| compound | symmetry | case | method | remark | result |
|---|---|---|---|---|---|
| H₂O₂ on the (111) surface of iridium precovered with 7.8 CO species per nm² | - | cell cross-section 1.03 nm^2 | r2SCAN+rVV10//rev-vdW-DF2 | the same calculation in rev-vdW-DF2 missed its lab check on clean surfaces | adsorption energy E_ads (negative = bound) -0.62 eV |
| (111) superlattice composed of the perovskites BaTiO₃ and BaZrO₃ | - | 1 and 1 cation planes in turn, stress-free, space group Fm-3m, pseudocubic axes a ≤ b ≤ c, single domain at 0 K and fixed strain | PBEsol | the same calculation in r2SCAN+rVV10 missed its lab check | ⟨εs⟩ 117; zero-frequency relative permittivity along the layer normal 117; static dielectric constant ε0 in the a direction 117; b-axis static dielectric constant 117; c-axis static dielectric constant 117 |
| Mo substituting for W at the coincidence interface of tetragonal WSi2(110) with Ti-terminated TiN(111) | - | one solute atom per 0.71 nm², matched at 4:9 surface cells, rotated by 0.2°, TiN strained by 1.2% and 0.4% | r2SCAN | not checked against measurements; an idealized interface, with no sites tried inside the TiN; the conductor would break within itself first | fracture-surface segregation energy of a substitutional solute relative to bulk WSi₂, solute on the WSi₂ side (negative if bound) -0.17 eV |
| monoclinic HfO₂ with a fluorinated (001) face carrying bridging fluorine at an areal density of 7.6 nm⁻² | - | F atom (bonded to Hf of the surface) of reacted MoF6 (split into F5Mo (on Hf and O) and F (on Hf)), θ = 0.95 nm⁻² | PBEsol ΔSCF on r2SCAN+rVV10 geometries | not checked against measurements; one of several forms of this termination; the surface is metastable, as it has a lower form; other products may be lower | F 1s core-level shift (CLS) from the line of F bound to Mo in gas-phase MoF₆ -3.18 eV |
| reactant complex of the gas-phase abstraction Ir(MeCp)(chd) + F → Ir(cyclo[CH2CHCHCHCHCH])(MeCp) + HF | - | doublet; chd: 1,3-cyclohexadiene | ωB97M-V//ωB97X-D3(BJ) | not checked against measurements | enthalpy relative to the separated reactants at 298 K -218.4 kJ mol⁻¹ |
| Rh(acac)(cod) adsorbed on Rh(111) precovered with 11.4 Al per nm² | - | 1.57 nm² cell, acac: acetylacetonate, cod: 1,5-cyclooctadiene | optB88-vdW//rev-vdW-DF2 | the same calculation in rev-vdW-DF2 missed its lab check on clean surfaces; a bond is so stretched that an adsorbate may be little more than its pieces; the layer has a lower arrangement that the search missed; the search may have missed a lower arrangement of the layer; it binds differently on the clean surface | weakening of adsorption relative to the clean surface (positive if weaker) -1.68 eV |
| rutile GeO₂ (P42/mnm) with W at 2.08% of the Ge positions and a dopant density of 7.5 × 10²⁰ /cm³ | - | periodic neutral doping, host r2SCAN lattice, site symmetry 2/m 2/m 2/m, without spin-orbit coupling | TASK on r2SCAN geometries | not checked against measurements; another form is close in energy, and other methods may prefer it | total magnetic moment per dopant 2 Bohr magnetons; μ(W) 1.65 Bohr magnetons; spin magnetic moment on the atoms coordinating W -0.08 Bohr magnetons |
| the reaction cyclo[CH2CH2CH2CH2CH]* → cyclo[CH2CH2CH2CHCH]* + H* on Al-terminated D023-ZrAl3(110) | - | - | rev-vdW-DF2 | not checked against measurements | reaction energy E_rxn, non-interacting separate adsorbates 0.02 eV |
| alpha-Al₂O₃ | - | copper-nitrogen pair (Cuᵢ–N_O), charge +2, spin 1, about C1 symmetry, nucleus: O with 4 Al at 1.90 to 2.09 Å and 1 Cu at 1.94 Å, 1.94 Å from the atom with the most spin, mean of 2 alike | HSE06 | - | ¹⁷O Fermi contact term -21.0 MHz; uniaxial hyperfine constant b of the oxygen-17 nucleus (A∥ = a + 2b) -12.0 MHz; Voronoi spin population of the atom 0.128 electrons; local s-channel spin population (PAW-sphere projection) 0.006 electrons; local p-channel spin population (PAW-sphere projection) 0.113 electrons |
| bare Si(111) reconstructed 2×2 with adatoms and rest atoms | - | B atom (in BCl2; bonded to 2 Cl, and to Si of the surface) of reacted BCl3 (split into BCl2 (on Si) and Cl (on Si)), θ = 0.65 nm⁻² | HSE06 ΔSCF on r2SCAN+rVV10 geometries | its lab check passed, but had no case like this; the real surface's full reconstruction is left out; other products may be lower; less sure, as electrons probably drifted into a level that the hole pulls down | B 1s core-level binding energy (CLBE, from the surface's pre-adsorption vacuum level, aligned to one measured peak) 195.82 eV |
| gaseous MgPhCl | - | name: chloro(phenyl)magnesium | binary-encounter-Bethe (BEB) theory on G0W0 levels//ωB97X-D3(BJ) | not checked against measurements | ⟨σ_ion v⟩ for Maxwellian electrons at kT_e = 2 eV 7.7e-16 m³/s; ⟨σ_ion v⟩ for Maxwellian electrons at kT_e = 3 eV 5.7e-15 m³/s; ⟨σ_ion v⟩ for Maxwellian electrons at kT_e = 5 eV 3.4e-14 m³/s; ⟨σ_ion v⟩ for Maxwellian electrons at kT_e = 10 eV 1.6e-13 m³/s |
| gaseous GaCl(NEt2) | - | name: chloro(diethylamido)gallium | G0W0@ωB97X-D3(BJ)//ωB97X-D3(BJ) | not checked against measurements | ionisation energy of occupied level 19, counted from the highest, degenerate levels grouped 24.2 eV; ionisation energy of occupied level 20, counted from the highest, degenerate levels grouped 24.4 eV; ionisation energy of occupied level 21, counted from the highest, degenerate levels grouped 24.5 eV; ionisation energy of occupied level 22, counted from the highest, degenerate levels grouped 24.5 eV; ionisation energy of occupied level 23, counted from the highest, degenerate levels grouped 26.4 eV; ionisation energy of occupied level 24, counted from the highest, degenerate levels grouped 26.4 eV |
| isolated Ru adatom at the B-type step (triangular microfacet) on Hf(0001) | - | - | transition-state theory on RPBE with PBEsol's prefactor | the same calculation in r2SCAN+rVV10 missed its lab check on barriers; the adatom is metastable, as it's lower once it enters or rearranges the surface | edge-diffusion jump rate per path along the base of the step at 25 °C 2.6e+10 s⁻¹; edge-diffusion jump rate per path along the base of the step at 100 °C 6.5e+10 s⁻¹ |
| W substituting for Rh at the Σ3 (111)[11̄0] symmetric tilt grain boundary in RhAl with the CsCl structure | - | area per solute atom of 0.61 nm² | PBEsol | not checked against measurements; the fracture surfaces are metastable | change in ideal work of separation per segregant atom, Rice-Wang thermodynamic model, segregant remaining at its as-fractured site (negative if embrittling) 1.16 eV |
| reaction Ru(Me-amd)2(CO)2* → Ru(CH3NC(CH3)NCH2)(Me-amd)(CO)2* + H* on Al-terminated RuAl(100) precovered with 1.9 Me-amd per nm² | - | 1.61 nm² cell, Me-amd: N,N'-dimethylacetamidinate | RPBE//rev-vdW-DF2 | it binds differently on the clean surface | TS energy shift, covered minus clean surface, gas-referenced 1.20 eV |
| α-quartz GeO₂ | P3₁21 | magnesium in an interstitial position, in the energetically most favorable arrangement on its migration route | PBEsol | a rival form or path lies close; not checked against measurements | relaxation volume ΔV_rel of the +2 charge state, Fermi energy at the valence band edge 5.5 Å3; relaxation volume for q = +2, EF at the CBM 15.5 Å3 |